First-principles data

We ran DFT (LDA) on Ge2SnSi3N8 [C2] and found that its E_mix (ref. GeSi2N4 and GeSn2N4, both I-42d) is 50.87 meV atom⁻¹.